Compound	Symmetry	Case	Theory	Remark	Result
Ta2VO6	P42/mnm	-1% biaxial strain in the (100) plane	r2SCAN	not the ground state	net spin moment 0.3 μB per atom
PbHgF6	R-3	-	G0W0+BSE	-	binding energy of the first direct exciton 0.816 eV; n_BSE(589 nm) 1.670
PbTl2Se3	C2/m	-	HSE06	-	calculated energy band gap 0.0 eV
CdRbSbCl6	P312	+2.4% biaxial strain in the (0001) plane	MACE-MPA-0 (machine-learned potential)	-	strain-induced change in total energy 3.524 meV/atom; average in-plane stress (σ_xx + σ_yy)/2 (tensile > 0) 0.694 GPa